Compound; Symmetry; System; Method; Result; lab value
B-Nb2O5; C2/c; scandium dopant on a niobium site (Sc_Nb), 1-in-8 replacement; HSE06; "theoretical largest energy gap near the Fermi level 2.152 eV; theoretical HOMO-LUMO energy gap ΔEHL 2.152 eV; total spin moment ms of the cell 2 Bohr magnetons; largest atomic spin magnetic moment 0.810 Bohr magnetons"; undoped Nb2O5 (phase not stated): band gap = 3.49 eV (approximate)
Mg2CdHgSe4; I-42m; -; r2SCAN0; "theoretical largest energy gap near the Fermi level 2.908 eV; theoretical HOMO-LUMO energy gap ΔEHL 2.908 eV"; -